formula, symmetry, system, theory, remark, result
diamond cubic Si, -, "nearest-neighbor Se_Si–Te_Si pair, charge 0, atom: Si with 3 Si at 2.33 to 2.34 Å and 1 Te at 2.57 Å, 2.6 Å from the defect", r²SCAN ΔSCF, "such values missed their lab check; one k-point can split like atoms by about 0.3 eV; the frozen core may make Si's shifts 10 to 20% too large; less sure, as charge may have moved towards the hole", Si 2p core-level shift relative to the perfect crystal 0.33 eV; final-state contribution to the Si 2p core-level shift relative to the perfect crystal -0.24 eV
m-HfO2(001) on a-SiO2, -, Si atom (bonded to 3 O at 1.62 to 1.63 Å and 1 Si at 2.60 Å; 1.3 Å from the defect's centre; 3.5 Å into the amorphous SiO2 from the interface) at an O vacancy (charge 0; 3.4 Å into the amorphous SiO2 from the interface) in a stack, r²SCAN ΔSCF on HSE06 geometries, atoms' shifts narrowly missed their lab check; one small model of the interface; the frozen core made Si's shifts 12% too large in test molecules, Si 2p binding energy shift relative to the average inside the defect-free amorphous SiO2 -0.59 eV
alpha-Ge, -, "nearest-neighbor Si_Ge–Si_Ge pair, at the measured lattice, charge 0, atom: Si with 1 Si at 2.37 Å and 3 Ge at 2.41 Å, part of the defect", HSE06 ΔSCF on r²SCAN geometries, such values missed their lab check; one k-point can split like atoms by about 0.3 eV; the frozen core may make Si's shifts 10 to 20% too large, Si 2p core-level binding energy shift relative to substitutional Si on the Ge site in charge state 0 -0.01 eV
SiO2 on Si3N4, -, Si atom (bonded to 4 N at 1.66 to 1.84 Å; 2.9 Å from the defect's centre; 4.5 Å into the amorphous Si3N4 from the other interface) at a Si dangling bond (backed by three N) with Sb in place of the Si (charge 0; 6.6 Å into the amorphous Si3N4 from the interface) in a stack, r²SCAN ΔSCF on HSE06 geometries, atoms' shifts narrowly missed their lab check; one small model of the interface; the frozen core made Si's shifts 12% too large in test molecules, Si 2p binding energy shift relative to the average inside the defect-free amorphous Si3N4 -0.23 eV
structural model 4 of SiO2 on (001)-oriented Si, -, Si atom (bonded to 1 F at 1.57 Å and 3 O at 1.61 to 1.62 Å; bonded to the added F; 3.4 Å into the amorphous SiO2 from the interface) at a Si dangling bond (backed by three O) with added F (charge 0; 2.6 Å into the amorphous SiO2 from the interface) in a stack, PBEsol ΔSCF on HSE06 geometries, atoms' shifts narrowly missed their lab check; one small model of the interface; the frozen core made Si's shifts 12% too large in test molecules, "ΔEB(Si 2p) relative to the same atom in the defect-free system 0.88 eV; initial-state component of the Si 2p CLS vs. the same atom in the defect-free cell 0.67 eV; Si 2p chemical shift due to final-state effects, relative to the same atom in the defect-free system 0.21 eV"
SiO2 on (1-100) GaN, -, Si atom (bonded to 3 O at 1.62 to 1.65 Å and 1 Si at 2.41 Å; 1.3 Å from the defect's centre; 3.6 Å into the amorphous SiO2 from the interface) at an O vacancy (charge 0; 4.3 Å into the amorphous SiO2 from the interface) in a stack, PBEsol ΔSCF on HSE06 geometries, atoms' shifts narrowly missed their lab check; one small model of the interface; the frozen core made Si's shifts 12% too large in test molecules, "ΔEB(Si 2p) relative to the same atom in the defect-free system -0.67 eV; initial-state component of the Si 2p CLS vs. the same atom in the defect-free cell -0.26 eV; Si 2p chemical shift due to final-state effects, relative to the same atom in the defect-free system -0.41 eV"
HfO2 on Si(001) with an interfacial SiO2 layer, -, Si atom (bonded to 3 O at 1.61 to 1.70 Å and 1 Si at 2.38 Å; 1.1 Å from the defect's centre; 1.2 Å into the amorphous SiO2 from the SiO2/HfO2 interface nearest the channel's upper face) at an O vacancy (charge 0; 1.6 Å into the amorphous SiO2 from the SiO2/HfO2 interface nearest the channel's upper face) in a stack, PBEsol ΔSCF on HSE06 geometries, atoms' shifts narrowly missed their lab check; one small model of the interface; a final state kept from drawing electrons into an empty level; the frozen core made Si's shifts 12% too large in test molecules, "ΔEB(Si 2p) relative to the same atom in the defect-free system -0.34 eV; initial-state component of the Si 2p CLS vs. the same atom in the defect-free cell 0.04 eV; Si 2p chemical shift due to final-state effects, relative to the same atom in the defect-free system -0.38 eV"
o-Hf0.5Zr0.5O2(100) on a-SiO2, -, Si atom (bonded to 3 O at 1.62 to 2.17 Å and 1 H at 1.64 Å; bonded to the added H; 0.2 Å into the amorphous SiO2 from the interface) at an O vacancy with added 2 H (charge -2; 0.1 Å into the amorphous SiO2 from the interface) in a stack, r²SCAN ΔSCF on HSE06 geometries, atoms' shifts narrowly missed their lab check; one small model of the interface; the alloy is an ordered stand-in; the frozen core made Si's shifts 12% too large in test molecules, Si 2p binding energy shift relative to the average inside the defect-free amorphous SiO2 -2.58 eV
C, #227, "nearest-neighbor Al_C–Si_C pair, charge +1, atom: Si with 3 C at 1.79 Å and 1 Al at 2.22 Å, part of the defect", PBEsol ΔSCF on r²SCAN geometries, such values missed their lab check; one k-point can split like atoms by about 0.3 eV; the frozen core may make Si's shifts 10 to 20% too large, Si 2p core-level binding energy shift relative to substitutional Si on the C site in charge state 0 1.55 eV
a-SiO2 on a-InGaZnO4 (model 2), -, Si atom (bonded to 3 O at 1.59 Å and 1 F at 1.64 Å; bonded to the added F; 1.7 Å into the amorphous SiO2 from the interface) at an O vacancy with added F (charge +1; 0.5 Å into the amorphous SiO2 from the interface) in a stack, HSE06 ΔSCF, atoms' shifts narrowly missed their lab check; one small model of the interface; includes a wider rearrangement of the stack; the frozen core made Si's shifts 12% too large in test molecules, Si 2p binding energy shift relative to the average inside the defect-free amorphous SiO2 1.23 eV
Al2O3 on Si(001), -, "Si atom (bonded to 1 H at 1.54 Å, 1 O at 1.70 Å and 2 Si at 2.31 to 2.35 Å; bonded to the added H; 0.7 Å into the Si from the interface) at interstitial H (charge -1; 0.9 Å into the Si from the interface) in a stack", r²SCAN ΔSCF on HSE06 geometries, atoms' shifts narrowly missed their lab check; one small model of the interface; the frozen core made Si's shifts 12% too large in test molecules, ΔEB(Si 2p) relative to the same atom in the defect-free system -1.32 eV
SiO2 on Si0.75Ge0.25(110) biaxially strained to the Si lattice constant, -, "Si atom (bonded to 1 F at 1.59 Å, 2 O at 1.60 to 1.62 Å and 1 Si at 2.32 Å; bonded to the added F; 1.3 Å into the amorphous SiO2 from the interface) at a Si dangling bond (backed by two O and one Si) with added F (charge 0; 1.7 Å into the amorphous SiO2 from the interface) in a stack", r²SCAN ΔSCF on HSE06 geometries, atoms' shifts narrowly missed their lab check; one small model of the interface; the frozen core made Si's shifts 12% too large in test molecules, ΔEB(Si 2p) relative to the same atom in the defect-free system 0.84 eV
zinc-blende SiGe, #216, "point defect Pd_Si, an ordered alloy, charge -2, atom: Si with 4 Ge at 2.35 to 2.41 Å, 4.0 Å from the defect", PBEsol ΔSCF on r²SCAN geometries, such values missed their lab check; the ground state's spin is unsure; one k-point can split like atoms by about 0.3 eV; the frozen core may make Si's shifts 10 to 20% too large, Si 2p core-level shift relative to the perfect crystal -0.65 eV
4H-SiC with a nitrided SiO2 dielectric on its polar faces, -, Si atom (bonded to 1 H at 1.71 Å and 3 C at 1.83 to 1.85 Å; bonded to the added H; 0.9 Å into the 4H-SiC from the interface at the Si face (0001) of 4H-SiC) at an O vacancy with added H (charge +1; 0.8 Å into the amorphous SiO2 from the interface at the Si face (0001) of 4H-SiC) in a stack, r²SCAN ΔSCF on HSE06 geometries, atoms' shifts narrowly missed their lab check; one small model of the interface; a lower structure may be missing; the frozen core made Si's shifts 12% too large in test molecules, ΔEB(Si 2p) relative to the same atom in the defect-free system 0.78 eV